Relaxed structures from a DFT study of Si on Al's site next to a vacancy of Al in AlN (P63mc)

They can include metastable forms, forms that only their symmetry keeps from distorting, and reference structures, such as a clean host or a free molecule. Many lattices were held, and may come from another functional. Learned potentials proposed many of the starting structures, and made any amorphous part.

A supercell with the defect (78 Al, 80 N and 1 Si atoms, charge -1, net moment 1 μB), relaxed in HSE06:
159
Lattice="-12.4285 0 0 6.2142 -5.3817 9.9579 -1.5536 13.4542 0" pbc="T T T"
Al -12.407 1.784 0
Al -6.233 1.784 0.018
Al -10.876 4.491 0.001
Al -6.215 7.177 0.004
Al -3.105 7.181 0
Al -7.768 9.872 0.001
Al -4.66 9.869 0
Al -6.229 12.547 0.022
Al -3.101 12.549 0.02
Al -12.421 12.577 0.057
Al -9.322 12.55 0.066
N -10.869 9.61 1.816
N -4.634 -0.909 1.913
N -1.577 -0.905 1.913
N -7.625 -0.839 1.858
N -11.055 -0.686 1.881
N -9.432 1.749 1.933
N -6.234 1.818 1.915
N -3.099 1.797 1.891
N 0.071 1.798 1.943
N -10.874 4.501 1.903
N -7.783 4.47 1.902
N -4.659 4.489 1.889
N -1.555 4.479 1.884
N -9.31 7.172 1.899
N -6.215 7.169 1.903
N -3.103 7.184 1.9
N -0.008 7.175 1.901
N -7.748 9.859 1.901
N -4.655 9.859 1.901
N -1.546 9.892 1.901
Al -7.784 0.826 2.493
Si -10.9 0.878 2.484
Al -4.676 0.887 2.474
Al -1.553 0.882 2.481
Al -9.341 3.584 2.494
Al -6.213 3.59 2.488
Al -3.111 3.585 2.478
Al 0.005 3.615 2.49
Al -10.871 6.296 2.493
Al -7.767 6.268 2.491
Al -4.656 6.279 2.482
Al -1.558 6.273 2.482
Al -9.266 8.967 2.525
Al -6.207 8.969 2.494
Al -3.1 8.983 2.491
Al -0.042 8.968 2.528
Al -7.791 11.677 2.491
Al -4.663 11.656 2.5
Al -1.536 11.703 2.497
N 1.544 0.91 4.281
N -6.2 -1.801 4.402
N -3.106 -1.797 4.401
N -0.011 -1.792 4.396
N -7.774 0.902 4.394
N -4.661 0.896 4.384
N -1.554 0.899 4.383
N -9.327 3.587 4.388
N -6.213 3.595 4.391
N -3.109 3.589 4.382
N -0.001 3.597 4.385
N -7.769 6.274 4.388
N -4.658 6.28 4.382
N -1.555 6.277 4.382
N 1.555 6.282 4.393
N -9.312 8.96 4.406
N -6.212 8.966 4.395
N -3.102 8.972 4.39
N -0.007 8.962 4.405
N -9.323 -1.817 4.684
Al 1.575 -0.926 4.95
Al -7.786 -0.921 4.958
Al -4.665 -0.901 4.979
Al -1.554 -0.901 4.982
Al -9.315 1.787 4.962
Al -6.22 1.789 4.966
Al -3.113 1.792 4.968
Al -0.01 1.801 4.96
Al -7.768 4.483 4.977
Al -4.66 4.489 4.977
Al -1.558 4.487 4.974
Al 1.553 4.491 4.982
Al -9.317 7.175 4.993
Al -6.213 7.173 4.976
Al -3.106 7.179 4.976
Al -0.002 7.175 4.988
Al -7.768 9.875 4.989
Al -4.658 9.867 4.981
Al -1.549 9.876 4.991
Al 1.556 9.874 5.006
N -6.215 -3.591 6.889
N -3.105 -3.589 6.877
N 0 -3.588 6.889
N 3.107 -3.647 6.928
N -7.727 -0.876 6.903
N -4.652 -0.896 6.888
N -1.563 -0.896 6.885
N 1.51 -0.861 6.884
N -6.21 1.801 6.871
N -3.106 1.793 6.87
N 0.002 1.799 6.859
N 3.094 1.792 6.863
N -7.77 4.483 6.874
N -4.658 4.492 6.877
N -1.553 4.482 6.866
N 1.553 4.486 6.879
N -9.314 7.164 6.891
N -6.214 7.172 6.87
N -3.108 7.177 6.873
N -0.005 7.165 6.882
Al 3.105 -1.794 7.341
Al -6.21 -1.792 7.474
Al -3.108 -1.798 7.473
Al -0.004 -1.789 7.473
Al -7.764 0.898 7.46
Al -4.662 0.898 7.463
Al -1.553 0.897 7.461
Al 1.546 0.9 7.479
Al -6.214 3.589 7.455
Al -3.103 3.587 7.455
Al -0.001 3.591 7.464
Al 3.106 3.587 7.465
Al -7.76 6.276 7.481
Al -4.661 6.29 7.48
Al -1.559 6.275 7.473
Al 1.552 6.281 7.478
Al -6.213 8.966 7.459
Al -3.108 8.969 7.478
Al -0.006 8.956 7.491
Al 3.112 8.959 7.492
N -4.658 -4.479 9.342
N 3.102 -1.794 9.321
N -6.217 3.59 9.35
N -3.099 3.588 9.348
N -1.571 -4.478 9.367
N 1.539 -4.494 9.39
N 4.676 -4.488 9.399
N -6.208 -1.801 9.385
N -3.111 -1.799 9.384
N -0.007 -1.798 9.374
N -4.66 0.903 9.369
N -1.553 0.897 9.366
N 1.553 0.906 9.375
N 4.66 0.908 9.367
N 0.002 3.585 9.364
N 3.111 3.591 9.366
N -7.759 6.279 9.373
N -4.67 6.289 9.373
N -1.553 6.266 9.351
N 1.554 6.279 9.373
Al -3.122 -3.604 9.948
Al 3.102 -3.58 9.935
Al 1.56 -0.905 9.933
Al 4.647 -0.903 9.923
Al -4.656 4.503 9.91
Al -1.553 -0.901 9.957
Al -6.215 1.804 9.954
Al -3.105 1.803 9.955
Al 4.669 4.493 9.956
